DFT results

r2SCAN meta-GGA predicts that Nb5Fe intermetallic in Cmmm has a calculated density of 8.661 g/cc, an average nearest-neighbor distance of 2.749 Å, an a-axis length of 4.515 Å, a b-axis lattice constant of 9.779 Å, a lattice parameter c of 4.519 Å and a Nb-site bond distance averaged over the first neighbor shell of 2.948 Å. DFT (PBEsol) predicts that beta-copper(I) tetraiodomercurate(II) in I-42m has a formation energy from the elements of -0.4 eV atom⁻¹. r2SCAN meta-GGA gives niobium selenide (Nb3Se) in Pm-3n a maximum zone-centre vibrational frequency of the computational cell of 267.7 1/cm, a Voigt-Reuss-Hill Poisson ratio ν_VRH of 0.299, a longitudinal sound velocity v_l (polycrystalline) of 5.570 km/s, a speed of sound (shear waves, polycrystal) of 2.985 km/s and a θ_D from elastic constants of 385.9 K. r2SCAN-L gives RbAu2PTe4 in I222 a volume per atom of 36 Å^3/atom. DFT-LDA predicts that barium lanthanum hafnium oxide (BaLa2HfO6) in R3 (on the lattice of SrLa2HfO6) has a calculated minimum direct band gap of 4.252 eV. r2SCAN meta-GGA gives calcium ruthenium zinc oxide (Ca2RuZnO6) in I4/m (on the lattice of Sr2RuZnO6) an average nearest-neighbor distance of 2.049 Å and a mean bond length between the Ca site and its 12 nearest neighbours of 2.804 Å. HISS+SOC predicts that barium phosphide (Ba2P) in Fm-3m has a lowest ω_opt(Γ) (< 0 if imaginary) of 80.31 1/cm. HSE06 hybrid DFT predicts that IrPt5 in C2/m has a formation energy from the elements of 0.0 eV atom⁻¹. DFT-LDA gives yttrium nickel silicide (YNiSi) in P6_3/mmc a mean density of states in a window of roughly ±0.2 eV centred on E_F of 0.957 states/eV per atom. rVV10 gives fluorine (F) in P6_3/m (at 4 GPa) (remark: doubtful: two programs disagree under rVV10) a volume per atom of 12 Å^3/atom. HSE06 hybrid DFT predicts that anti-K2NiF4-type Ba4Bi2O has a formation energy from the elements of -1.6 eV atom⁻¹. PET-OMAD-S (machine-learned potential) predicts that RbMgAuSe2 in Cmme has an incompressibility of 22 GPa. HSE06 hybrid DFT predicts that beryllium cadmium telluride (BeCd3Te4) in I-42m has a calculated minimum direct band gap of 1.998 eV. LDA (VWN) gives Ni2CuGa intermetallic in P4/mmm (on the lattice of Pt2CuGa) a mean density of states in a window of roughly ±0.2 eV centred on E_F of 0.364 states/eV per atom and a largest single-site spin moment (m_max) of 0.000 Bohr magnetons. PET-MAD-S 1.6 (machine-learned potential) predicts that potassium lithium fluoride (KLiF2) in C2/m has a formation energy from the elements of -3.0 eV atom⁻¹. DFT (PBEsol) predicts that potassium cadmium lead oxide (K2CdPbO4) in P2/m has a conduction-band effective mass of 0.34 m₀. DFT (PBEsol) gives SnGe2N4 in Imma (+1.5% biaxial strain in the (010) plane, other dimensions held) a ΔE vs. the undeformed cell of 7.887 meV atom⁻¹ and an average in-plane normal stress (+ tensile, − compressive) of 7.374 GPa. r2SCAN meta-GGA gives Ga4PAs2Sb in Pmm2 a conduction-band effective mass of 0.06 m₀. HSEsol predicts that TaAu2Al in P63/mmc has a mean density of states in a window of roughly ±0.2 eV centred on E_F of 0.276 states/eV per atom. DFT-LDA predicts that iron manganese boride (FeMn3B2) in Fmm2 (+1% biaxial strain in the (001) plane) has a mean density of states in a window of roughly ±0.2 eV centred on E_F of 1.046 states/eV per atom, a ΔE vs. the undeformed cell of 1.957 meV atom⁻¹ and an average in-plane normal stress (+ tensile, − compressive) of 3.664 GPa. r2SCAN meta-GGA predicts that sodium calcium zinc fluoride (Na2CaZnF6) in Fm-3m (remark: doubtful) has a hole eff. mass (directional harmonic avg.) of 2.079 m₀. r2SCAN meta-GGA gives CdAlAsSe in R3m (-3% biaxial strain in the (0001) plane) a volume per atom of 24 Å^3/atom. GAM gives CsRbHOCl in P1 (+1.5% biaxial strain in the (001) plane, other dimensions held) a lowest ω_opt(Γ) (< 0 if imaginary) of 37.67 1/cm. optB88-vdW gives strontium hafnium nitride (SrHfN2) in P4/nmm a volume per atom of 17 Å^3/atom.